| compound | symmetry | case | theory | remark | smallest-magnitude principal value of the ²⁹Si hyperfine tensor [MHz] | ²⁹Si hyperfine parameter A2 (principal values ordered by magnitude) [MHz] | ²⁹Si principal hyperfine coupling constant of largest magnitude [MHz] |
|---|---|---|---|---|---|---|---|
| β-silicon carbide | - | nearest-neighbor v_{Si}–P_{Si} pair, 3C polytype, charge -1, spin 1, about Cs symmetry, nucleus: Si with 4 C at 1.82 to 1.91 Å, 3.67 Å from the atom with the most spin | HSE06 hybrid DFT | the isotropic part lacks core polarization | 12.6 | 12.6 | 12.9 |
| zinc-blende Si0.5Ge0.5 | - | nearest-neighbor v_{Si}–Ga_{Si} pair, an ordered alloy, charge 0, spin 1/2, about C1 symmetry, nucleus: Si with 4 Ge at 2.38 to 2.40 Å, 2.4 Å from the atom with the most spin | HSE06 hybrid DFT | the isotropic part lacks core polarization | -1.82 | -4.22 | -16.2 |
| low quartz (silica) | - | nearest-neighbor Cu_{i}–Mg_{Si} pair, charge +2, spin 3/2, about C1 symmetry, nucleus: Si with 4 O at 1.59 to 1.68 Å, 1.68 Å from the atom with the most spin | HSE06 hybrid DFT | the isotropic part lacks core polarization | 10.6 | 11.2 | 11.7 |
| β-silicon nitride | P6_3/m, #176 | Os_{Si} defect, charge +2, spin 1, about Cs symmetry, nucleus: Si with 4 N at 1.71 to 1.79 Å, 3.1 Å from the atom with the most spin, mean of 2 alike | HSE06 hybrid DFT | the ground state is unsure; the isotropic part lacks core polarization | -5.22 | -5.40 | -8.20 |
| hafnon (hafnium silicate) | - | nearest-neighbor Y_{Hf}–F_{O} pair, charge +1, spin 1/2, about Cs symmetry, nucleus: Si with 4 O at 1.60 to 1.69 Å, 1.69 Å from the atom with the most spin | HSE06 hybrid DFT | the isotropic part lacks core polarization | 25.8 | 27.7 | 29.8 |
| diamond cubic Si | Fd-3m | Te on Si's site next to Zn on Si's site, charge +1, spin 1/2, about Cs symmetry, nucleus: Si with 4 Si at 2.36 to 2.37 Å, 2.36 Å from the atom with the most spin, mean of 2 alike | HSE06 hybrid DFT | probably depends on the cell's size; the isotropic part lacks core polarization | 1.07 | 1.91 | -13.3 |